Simulation summary

When the Y5SiSe5(100) surface in C2/m (film thickness 18.2 Å) is calculated with r2SCAN, the average nearest-neighbor distance ⟨dNN⟩ is 2.827 Å, the extent of the slab's atomic coordinates along the surface normal is 16.74 Å and the shortest interatomic distance is 2.734 Å. When the dilead trioxide(001) surface in Pnma (film thickness 8.8 Å) is calculated with r²SCAN+rVV10, the surface energy σ is 0.90 J/m^2. We ran r2SCAN on the neutral V(Hf) defect in Al3Ni4Hf in P4/mmm (vs. pure elements, 32 atoms/cell) and found that its defect formation enthalpy ΔHf is 2.93 eV. We ran r2SCAN on the Bi(Se) defect (site 2 of 8) in V9Se8 in P1 (1 of 16 replaced) and found that its average DOS within approximately ±0.4 eV of the Fermi level is 0.631 states/eV per atom. When the (010) surface of ScNbP in Pnma (5.3 Å film) is calculated with PBEsol, the average DOS within approximately ±0.2 eV of the Fermi level is 0.857 states/eV per atom. We ran vdW-DF2 on Rh4NbHf5 in P4/mmm and found that its average DOS within approximately ±0.2 eV of the Fermi level is 0.775 states/eV per atom. When MgCa4TeS4 in Immm is calculated with r2SCAN, the mean atomic volume is 23.8 Å³/atom. We ran HSE06 on the IrScY(001) surface in Pnma (film thickness 4.3 Å) (remark: doubtful: it includes the strain energy of another functional's geometry) and found that its surface energy σ is 0.89 J/m^2. When the neutral As(Ir) defect in IrLaAs2 in R-3m (vs. pure elements, 32 atoms/cell) is calculated with r2SCAN, the defect formation enthalpy ΔHf is 2.87 eV. We ran LDA on the Bi4CuAu5(110) surface in I4 (film thickness 6.1 Å) and found that its calculated band gap Eg is 0.00 eV. When the (10-10) surface of La3Ir2PtSn3 in P-62m (19.4 Å film) is calculated with r2SCAN, the average nearest-neighbor distance ⟨dNN⟩ is 2.878 Å, the extent of the slab's atomic coordinates along the surface normal is 18.26 Å and the shortest interatomic distance is 2.679 Å. We ran r2SCAN on the NiPdCo2(11-20) surface in P-6m2 (film thickness 3.8 Å) and found that its total magnetic moment per atom is 1.35 μ_B/atom.